First-principles data

| Formula | Case | Method | Remark | Isotropic ⁶⁹Ga hyperfine interaction A_iso [MHz] | ⁶⁹Ga principal HFCC (smallest in magnitude) [MHz] | ⁶⁹Ga HFC tensor principal value of intermediate magnitude [MHz] | Principal ⁶⁹Ga HFCC (largest in magnitude) [MHz] |
|---|---|---|---|---|---|---|---|
| amorphous InGaZnO4 | Ga atom (neighbours O at 1.81, 1.81 and 1.86 Å; nearest metal Ga at 3.16 Å; 1.88 Å from the defect) with the most spin in its sphere at an O vacancy (charge +1; the missing O was bonded to 2 In and 1 Ga; nearest metals In at 1.7 Å, Ga at 1.9 Å, In at 2.3 Å, Ga at 3.7 Å and Ga at 3.7 Å) | r2SCAN | not checked against measurements; a learned potential made the glass; this method's Ga and In couplings were 30 to 70% too small in two measured radicals; the isotropic part lacks core polarization; this form is never the stable one in HSE06 | 825 | 777 | 778 | 919 |
| Ga-Zn-O in the amorphous phase (Ga:Zn at. ratio 5:1) | Ga atom (neighbours O at 1.86, 1.86, 1.87 and 1.95 Å; nearest metal Ga at 3.05 Å; 4.72 Å from the defect) at an O vacancy (charge +1; the missing O was bonded to 2 Ga and 1 Zn; nearest metals Ga at 1.8 Å, Ga at 2.1 Å, Zn at 2.4 Å, Ga at 2.8 Å and Ga at 3.2 Å) | r2SCAN | not checked against measurements; a learned potential made the glass; this method's Ga and In couplings were 30 to 70% too small in two measured radicals; the isotropic part lacks core polarization; this form is never the stable one in HSE06 | 214 | 210 | 211 | 222 |
| amorphous Ga2O3 | Ga atom (neighbours O at 1.87, 1.88, 1.88, 1.99 and 2.07 Å; nearest metal Ga at 2.86 Å; 2.16 Å from the defect) at an O vacancy (charge +1; the missing O was bonded to 4 Ga; nearest metals Ga at 1.8 Å, Ga at 2.2 Å, Ga at 2.2 Å, Ga at 2.3 Å and Ga at 3.4 Å) | r2SCAN | not checked against measurements; a learned potential made the glass; this method's Ga and In couplings were 30 to 70% too small in two measured radicals; the isotropic part lacks core polarization; this form is never the stable one in HSE06 | 45.3 | 41.2 | 42.4 | 52.2 |